[r2SCAN+rVV10] Ru/1H-MoS2 monolayer with one upper-face S monovacancy (one Ru atom, no substrate), where it lands from below (remark: this method missed its lab check): height relative to the layer mid-plane (negative below) = -2.69 angstrom
[r2SCAN+rVV10] one Zr atom on a substrate-free 1T-PtSe2 single layer with an isolated Se vacancy in the upper atomic plane of Se, where it lands from above (remark: this method missed its lab check): height relative to the layer mid-plane (negative below) = 1.22 angstrom
[r2SCAN+rVV10] one Pt atom on free-standing monolayer h-BN with a Stone-Wales defect, where it lands from below (remark: this method missed its lab check; the atom heals the defect): height relative to the layer mid-plane (negative below) = -2.01 angstrom
[r2SCAN+rVV10] one W atom on free-standing monolayer 1H-WS2 with O in place of one S of the upper face, where it lands from above (remark: this method missed its lab check): height relative to the layer mid-plane (negative below) = 2.07 angstrom